Simulation summary

According to HSE06 on r2SCAN+rVV10 geometries, charge-compensated Er-doped tetragonal HfO2 (P42/nmc) with Er on 6.25% of cation sites and vacancies on 1.56% of O sites (in-plane lattice fixed to the polar phase's (001) plane at 0% biaxial strain, most stable orientation of this phase, one Hf30Er2O63 special quasirandom structure) (remark: not checked against measurements; the tetragonal cell is distorted, and is tetragonal only on average; 4f levels left out) has a highest filled level relative to the polar Pca21 film's (aligned at the anions) of -0.08 eV and a lowest empty level relative to the polar Pca21 film's (aligned at the anions) of 1.09 eV.